- SnF3(NH3)⁺ formation from gas-phase SnF4(NH3) (e⁻ + SnF4(NH3) → SnF3(NH3)⁺ + F + 2e⁻): r²SCAN-D4//ωB97X-D3(BJ) (remark: not checked against measurements) thermochemical onset at 0 K 12.59 eV
- ionizing electron–ScI2(OH) collision producing ScI2 + OH⁺ + 2e in the gas phase: r²SCAN-D4//ωB97X-D3(BJ) (remark: not checked against measurements) thermochemical onset at 0 K 18.55 eV
- the gas-phase ion-pair formation e⁻ + CuCp(py) → Cu(py)⁺ + Cp⁻ + e⁻, py: pyridine: B2GP-PLYP-D3(BJ)//ωB97X-D3(BJ) (remark: not checked against measurements) thermochemical onset at 0 K 6.98 eV
- gas-phase dissociative electron attachment e⁻ + MoO2(OMe)2 → MoO(OMe)2 + O⁻: PBE0-D3(BJ)//ωB97X-D3(BJ) (remark: not checked against measurements; a ground state's spin is unsure) thermochemical onset at 0 K 5.19 eV
- dissociative electron attachment to gas-phase W(OH)2 forming OH⁻ and W(OH): CCSD(T)//ωB97X-D3(BJ) (remark: not checked against measurements; a ground state's spin is unsure) thermochemical onset at 0 K 3.57 eV
- the gas-phase dissociative ionization e⁻ + ZrF → Zr + F⁺ + 2 e⁻: B2GP-PLYP-D3(BJ)//ωB97X-D3(BJ) (remark: not checked against measurements; a ground state's spin is unsure; spin-contaminated; an atom's spin-orbit lowering may be too small) thermochemical onset at 0 K 23.67 eV
- electron-attachment-induced cleavage of vapor-phase MoCl2Br2 into neutral MoClBr2 and the atomic chlorine anion: PBE0-D3(BJ)//ωB97X-D3(BJ) (remark: not checked against measurements) thermochemical onset at 0 K -0.06 eV
- the gas-phase dissociative ionization e⁻ + SeH(OMe) → Se(OMe) + H⁺ + 2 e⁻: CCSD(T)//ωB97X-D3(BJ) (remark: not checked against measurements) thermochemical onset at 0 K 16.57 eV
- electron-attachment-induced dissociation of gaseous TeH into H⁻ and a neutral tellurium atom: B2GP-PLYP-D3(BJ)//ωB97X-D3(BJ) (remark: not checked against measurements) thermochemical onset at 0 K 2.13 eV
- O⁺ fragment ion production via e⁻ + ZrOI → ZrI + O⁺ + 2e⁻ in the gas phase: r²SCAN-D4//ωB97X-D3(BJ) (remark: not checked against measurements; a ground state's spin is unsure) thermochemical onset at 0 K 21.51 eV
- the gas-phase dissociative ionization e⁻ + SiFBr2I → SiFBr2 + I⁺ + 2 e⁻: B2GP-PLYP-D3(BJ)//ωB97X-D3(BJ) (remark: not checked against measurements) thermochemical onset at 0 K 13.35 eV
- gas-phase DEA channel CH2FCHF2 + e⁻ → CH2FCF2⁻ (as loosely bound fragments) + H, parent molecule: 1,1,2-trifluoroethane: r²SCAN-D4//ωB97X-D3(BJ) (remark: not checked against measurements) thermochemical onset at 0 K 2.02 eV
- gas-phase DEA reaction ClCO + e⁻ → CCl⁻ + O: ωB97M-V//ωB97X-D3(BJ) (remark: not checked against measurements) thermochemical onset at 0 K 6.08 eV
- gas-phase DEA reaction TaH2 + e⁻ → TaH⁻ + H: CCSD(T)//ωB97X-D3(BJ) (remark: not checked against measurements; a ground state's spin is unsure) thermochemical onset at 0 K 1.89 eV
- gas-phase dissociative ionization e⁻ + SnCl3(OMe) → SnCl3⁺ + OCH3 + 2 e⁻: PBE0-D3(BJ)//ωB97X-D3(BJ) (remark: not checked against measurements) thermochemical onset at 0 K 11.52 eV
- gas-phase ion-pair formation e⁻ + GaMe2F → GaMe2⁺ + F⁻ + e⁻: B2GP-PLYP-D3(BJ)//ωB97X-D3(BJ) (remark: not checked against measurements) thermochemical onset at 0 K 8.35 eV
- gas-phase ion-pair formation e⁻ + SiH(OEt)2 → Si(OEt)2⁺ + H⁻ + e⁻: B2GP-PLYP-D3(BJ)//ωB97X-D3(BJ) (remark: not checked against measurements) thermochemical onset at 0 K 9.41 eV
- the gas-phase ion-pair formation e⁻ + tmeda → (CH3)2NCHCH2N(CH3)2⁺ + H⁻ + e⁻, parent molecule: tetramethylethylenediamine: B2GP-PLYP-D3(BJ)//ωB97X-D3(BJ) (remark: not checked against measurements) thermochemical onset at 0 K 8.26 eV
- gas-phase dissociative ionization e⁻ + TaEtCl2 → TaEtCl⁺ (rearranged) + Cl + 2 e⁻: B2GP-PLYP-D3(BJ)//ωB97X-D3(BJ) (remark: not checked against measurements; a ground state's spin is unsure) thermochemical onset at 0 K 11.69 eV
- gas-phase dissociative ionization e⁻ + Cu(NHMe) → Cu⁺ + NHMe + 2 e⁻: B2GP-PLYP-D3(BJ)//ωB97X-D3(BJ) (remark: not checked against measurements) thermochemical onset at 0 K 10.01 eV
- dissociative electron attachment to gas-phase MgCl(OH) forming OH⁻ and MgCl: CCSD(T)//ωB97X-D3(BJ) (remark: not checked against measurements) thermochemical onset at 0 K 2.94 eV
- gas-phase reaction e + Se(SiH3) → Se⁺ + SiH3 + 2e: B2GP-PLYP-D3(BJ)//ωB97X-D3(BJ) (remark: not checked against measurements) thermochemical onset at 0 K 12.75 eV
- gas-phase dissociative electron attachment e⁻ + Ta(NtBu)(NH2)2 → Ta(NtBu)(NH2)⁻ + NH2: B2GP-PLYP-D3(BJ)//ωB97X-D3(BJ) (remark: not checked against measurements) thermochemical onset at 0 K 3.79 eV
- Mn(CO)4⁺ formation from gas-phase MnBr(CO)4 (e⁻ + MnBr(CO)4 → Mn(CO)4⁺ + Br + 2e⁻): PBE0-D3(BJ)//ωB97X-D3(BJ) (remark: not checked against measurements; a ground state's spin is unsure) thermochemical onset at 0 K 10.30 eV
- gas-phase ion-pair formation e⁻ + AlCp → Al⁺ + Cp⁻ + e⁻: CCSD(T)//ωB97X-D3(BJ) (remark: not checked against measurements) thermochemical onset at 0 K 8.16 eV
- the gas-phase dissociative ionization e⁻ + MoCl2(PMe3)2 → MoCl2(PMe3) + PMe3⁺ + 2 e⁻: B2GP-PLYP-D3(BJ)//ωB97X-D3(BJ) (remark: not checked against measurements; a ground state's spin is unsure) thermochemical onset at 0 K 9.31 eV
- gas-phase ion-pair formation e⁻ + C6F14 → n-C3F7⁺ + n-C3F7⁻ + e⁻, parent molecule: perfluorohexane: r²SCAN-D4//ωB97X-D3(BJ) (remark: not checked against measurements) thermochemical onset at 0 K 10.70 eV
- gas-phase ion-pair formation e⁻ + SnCl4(NCMe) → SnCl4⁻ + MeCN⁺ + e⁻, NCMe: acetonitrile: r²SCAN-D4//ωB97X-D3(BJ) (remark: not checked against measurements) thermochemical onset at 0 K 9.39 eV
- the gas-phase dissociative ionization e⁻ + InCl3(PMe3) → InCl2(PMe3) + Cl⁺ + 2 e⁻: r²SCAN-D4//ωB97X-D3(BJ) (remark: not checked against measurements) thermochemical onset at 0 K 17.00 eV
- the gas-phase dissociative ionization e⁻ + GaClI → GaCl + I⁺ + 2 e⁻: CCSD(T)//ωB97X-D3(BJ) (remark: not checked against measurements) thermochemical onset at 0 K 11.05 eV
- SnFI⁺ formation from gas-phase SnF2I (e⁻ + SnF2I → SnFI⁺ + F + 2e⁻): r²SCAN-D4//ωB97X-D3(BJ) (remark: not checked against measurements) thermochemical onset at 0 K 12.36 eV
- gas-phase dissociative ionization e⁻ + NiCp(allyl) → Ni(allyl) + Cp⁺ + 2 e⁻: r²SCAN-D4//ωB97X-D3(BJ) (remark: not checked against measurements) thermochemical onset at 0 K 12.39 eV